Simulation summary

| formula | space group | system | functional | remark | result | experiment |
|---|---|---|---|---|---|---|
| (11-20)-oriented hexagonal Sc3Zr surface | P-6m2 | 9.8 Å slab | HISS | - | N(E) within ~0.2 eV of EF 0.987 states/eV per atom | - |
| tetragonal MgTl2SiTe4 | I-42m | neutral V_Si, 32-atom simulation cell | evGW@r2SCAN | - | calculated max. energy gap near EF 1.309 eV; calculated energy gap between occupied and unoccupied states 1.309 eV | - |
| cubic VNi3Se4 | P-43m | Mn_V, 1 out of 4 | GGA-PBEsol | - | substitution energy E_sub 0.76 eV | - |
| (100)-oriented tetragonal HfRuNiSi2 surface | I-4m2 | 5.7 Å slab | TM | doubtful: it includes the strain energy of another functional's geometry | specific surface energy 2.78 J/m2 | - |
| (10-10)-oriented hexagonal Fe6SiGe2 surface | P-62m | 11.2 Å slab | HSE | - | N(E) within ~0.2 eV of EF 0.313 states/eV per atom; spin polarization near the Fermi level -12.04 %; largest atomic spin magnetic moment 3.040 μ_B | - |
| rhombohedral ordered Hf0.5Zr0.5Ge | R-3m | neutral V_Zr, supercell size: 28 atoms, reference: pure elements | rev-vdW-DF2 | doubtful: it includes the strain energy of another functional's geometry | E_f 3.99 eV | - |
| (10-11)-oriented rhombohedral Mg4Pt2Ag surface | R-3m | 11.5 Å slab | GGA-PBEsol | doubtful | N(E) within ~0.2 eV of EF 0.363 states/eV per atom | - |
| hexagonal Bi2Si3O9 | P63/m | Nb_Bi, 1 out of 4 | vdW-DF | - | net magnetic moment of the simulation cell (spin only) 2 μ_B; largest atomic spin magnetic moment 1.553 μ_B | - |
| BaCaTe4 | P4/nbm | - | LDA | doubtful: it includes the strain energy of another functional's geometry | enthalpy of formation -1.17 eV/atom | - |
| (100)-oriented tetragonal ordered SnS0.2Se0.8 surface | I4/mmm | 8.4 Å slab | GGA-PBEsol | - | E_vac − E_VBM 4.58 eV | - |
| tetragonal Co13Au2Ni12 | I4/mmm | dopants on mutually distant sites | optPBE-vdW | - | N(E) within ~0.4 eV of EF 1.118 states/eV per atom; spin polarization near the Fermi level -66.05 %; net magnetic moment of the simulation cell (spin only) 28.22 μ_B; largest atomic spin magnetic moment 1.711 μ_B | - |
| tetragonal RhNiAl2 | P4/mmm | - | HSE | - | N(E) within ~0.4 eV of EF 0.275 states/eV per atom; Voigt–Reuss–Hill shear modulus 89.41 GPa; Young's modulus E in the Hill approximation 231.9 GPa; stiffness matrix element C11 301.9 GPa; stiffness matrix element C12 114.6 GPa; stiffness matrix element C13 164.1 GPa | - |
| (11-20)-oriented trigonal SrCaZn2Si2 surface | P-3m1 | 8.4 Å slab | GGA-PBEsol | doubtful: this method may have relaxed the cell to another structure than the given one | specific surface energy 1.11 J/m2 | - |
| thortveitite-type In2Ge2O7 | C2/m | Cu substituting for Ge, 1 in 6 | DD-PBE0 | - | calculated max. energy gap near EF 2.861 eV; calculated energy gap between occupied and unoccupied states 2.861 eV; net magnetic moment of the simulation cell (spin only) 1 μ_B; largest atomic spin magnetic moment 0.366 μ_B | undoped In2Ge2O7 (C2/m): band gap = 4.43 eV |
| (001)-oriented orthorhombic rhodium germanide surface | Pnma | 12.9 Å slab | GGA-PBEsol | - | calculated E_gap 0.00 eV | bulk RhGe (B31 (MnP type), Pnma): band gap = 0 eV (a metal, no gap) |
| tetragonal NbMo7 | P4/mmm | Ti_Mo (site 1 of 4), 1 out of 28 | GAM | doubtful: it includes the strain energy of another functional's geometry | substitution energy E_sub -0.44 eV | - |
| rhombohedral ordered ZnSe0.5Te0.5 | R3m | neutral Zn_Te, 28-atom simulation cell | HSE | - | average outward displacement of the defect's nearest neighbors -0.101 Å; greatest distance moved by any host atom 0.306 Å | - |
| tetragonal Hf5Co2Au | I4/mcm | neutral Hf_i, 32-atom simulation cell | vdW-DF-cx | - | N(E) within ~0.4 eV of EF 0.929 states/eV per atom | - |
| TiTaZnC | - | film, in (11-20) orientation,, about 9 Å thick, orientation given in the ordered crystal's axes, with hafnium in place of the outermost titanium | r²SCAN | - | N(E) within ~0.2 eV of EF 0.498 states/eV per atom | - |
| tetragonal Pt9Cu2In | P4/mmm | neutral V_Pt (site 1 of 4), supercell size: 24 atoms, reference: pure elements | GGA-PBEsol | - | E_f 0.96 eV | - |
| orthorhombic Ir4SnPb3 | Imm2 | - | r²SCAN | - | average volume per atom 20.7 Å³ per atom | - |
| (100)-oriented orthorhombic BaSr2Ga2Si2 surface | Immm | 10.4 Å slab | HSE | - | vacuum work function 3.18 eV | - |
| rhombohedral Cr3GaN | R-3m | Hg_Ga, 1 out of 7 | GGA-PBEsol | - | substitution energy E_sub 1.28 eV | - |
| hexagonal Hf2GaN | P63/mmc | neutral O_i, 32-atom simulation cell | r²SCAN | - | greatest distance moved by any host atom 0.389 Å | - |